Within r2SCAN+rVV10, the etch step H2O2(g) → H2O (near the surface, with no covalent bond to it) + O (on a further Ge and its neighbour Ge), with the surface's Ge-Ge and Ge-Ge parted (the first reaction of H2O2 near the Ge-Ge back bond of (*Ge)(*Si)(*SiH)GeH) on dimerized Si0.5Ge0.5(100)-(2×1) with all dimer atoms singly capped by hydrogen (near the site: one Ge that starts bonded to Si at 2.38, Ge at 2.44, Ge at 2.44 and Ge at 2.46 Å, 1.22 nm² cell) (remark: its k-points omit Γ, so the gap may be too wide; one random arrangement of the alloy) is found to have a theoretical gap between the highest occupied and lowest unoccupied levels of the thin slab before reaction, including surface states of 1.68 eV, a theoretical HOMO–LUMO gap of the thin slab at the transition state, including surface states of 0.50 eV and a theoretical band gap of the thin slab with adsorbed products, including surface states of 0.64 eV.
Within HSE06-D3(BJ)//r2SCAN+rVV10, the reaction Si-H* + Al2Me6 → Si-Al2Me5* + CH4 (ligand exchange on a hydrogen-ended surface) on (2×1) dimer reconstruction of silicon (100) bearing one chemisorbed hydrogen atom on each dimer atom (1.18 nm² cell) (remark: its k-points omit Γ, so the gap may be too wide) is found to have a theoretical gap between the highest occupied and lowest unoccupied levels of the unreacted thin slab (surface states included) of 2.12 eV, a position of the slab's highest filled level on the vacuum scale prior to the reaction step of -5.50 eV, a lowest unoccupied eigenvalue of the slab prior to the step (E_vac = 0) of -3.38 eV, a theoretical HOMO–LUMO gap of the thin slab at the TS (including surface states) of 2.11 eV, a theoretical thin-slab band gap including surface states after the reaction and removal of any gaseous product of 2.13 eV and a vacuum-aligned highest occupied eigenvalue of the slab in the final state without any gas-phase product of -5.18 eV.
The etch step (*Ge)SiH2Cl + H2O(g) → *GeH + SiH2Cl(OH)(g) (H2O breaking the last Si-Ge back bond) on H-terminated Ge(111) (one H per surface Ge atom) (1.25 nm² cell) was studied in HSE06-D3(BJ)//r2SCAN+rVV10 (remark: its k-points omit Γ, so the gap may be too wide), where its theoretical gap between the highest occupied and lowest unoccupied levels of the thin slab before reaction, including surface states equals 1.82 eV, its vacuum-referenced highest occupied eigenvalue of the slab prior to the step equals -5.01 eV, its vacuum-referenced lowest unoccupied eigenvalue of the slab prior to the step equals -3.19 eV, its theoretical HOMO–LUMO gap of the thin slab at the transition state, including surface states equals 1.78 eV, its theoretical thin-slab band gap including surface states after the reaction step and removal of any gaseous product equals 1.82 eV and its vacuum-aligned highest occupied level of the product slab, free of gaseous products equals -4.87 eV.
Within HSE06-D3(BJ)//r2SCAN+rVV10, the reaction Si-O-H* + AlMe3 → Si-O-AlMe2* + CH4 (next cycle's ligand exchange; following O-H* + SiCl4 → O-SiCl3* + HCl and then O-SiCl3* + H2O → O-SiCl2(OH)* + HCl and then O-SiCl2(OH)* + H2O → O-SiCl(OH)2* + HCl and then O-SiCl(OH)2* + H2O → O-Si(OH)3* + HCl; the grafted Si is bonded to one O of the surface) on α-cristobalite SiO2(101) with 4.9 single silanols per nm² (1.63 nm² cell) is found to have a theoretical gap between the highest occupied and lowest unoccupied levels of the unreacted thin slab (surface states included) of 7.65 eV, a position of the slab's highest filled level on the vacuum scale prior to the reaction step of -8.90 eV, a lowest unoccupied eigenvalue of the slab prior to the step (E_vac = 0) of -1.25 eV, a theoretical HOMO–LUMO gap of the thin slab at the TS (including surface states) of 5.80 eV, a theoretical thin-slab band gap including surface states after the reaction and removal of any gaseous product of 5.72 eV and a vacuum-aligned highest occupied eigenvalue of the slab in the final state without any gas-phase product of -7.26 eV.
The reaction N-H* + N-ZnEt* → (N)2Zn* + C2H6 (later ligand exchange; following N-H* + ZnEt2 → N-ZnEt* + C2H6; the grafted Zn is bonded to one N and one NH2 of the surface) on β-Si3N4(0001) surface with 6.0 NH2/nm² and 6.0 NH/nm² (1.50 nm² cell) was studied in HSE06-D3(BJ)//r2SCAN+rVV10 (remark: may be largely strain), where its theoretical thin-slab band gap including surface states after the reaction and removal of any gaseous product equals 3.70 eV, its vacuum-aligned highest occupied eigenvalue of the slab in the final state without any gas-phase product equals -4.72 eV and its E_LUMO − E_vac of the slab after reaction, with any gaseous byproduct removed equals -1.02 eV.
Within r2SCAN+rVV10, the etch step *NH + HCl(g) → Cl (on 1 Ga) + *NH-H (HCl splitting its H-Cl bond) on GaN(10-10) surface passivated with one fluorine atom on every top-layer gallium and one hydrogen atom on every top-layer nitrogen (0.99 nm² cell) (remark: the product has a lower form) is found to have a theoretical band gap of the thin slab with adsorbed products, including surface states of 2.90 eV.